Calculations on cleavage on the (0001) plane of Os (P63/mmc) (cut between atomic planes 2.16 Å apart) with r²SCAN yield a surface broken bond density Db of 46.2 per nm² and a longitudinal elastic constant normal to the plane of 882 GPa.
Calculations on cleavage on the (110) plane of RuO2 (P42/mnm) (rutile-type structure, cut between atomic planes 0.70 Å apart, with O outermost on both sides) with r²SCAN yield a surface broken bond density Db of 10.2 per nm² and a longitudinal elastic constant normal to the plane of 540 GPa.
Calculations on brittle cleavage parallel to the (111) crystallographic plane of CuBe (#221) (cleavage between adjacent Cu and Be planes spaced 0.77 Å apart) with r²SCAN yield a surface broken bond density Db of 97.1 per nm² and a longitudinal elastic constant normal to the plane of 342 GPa.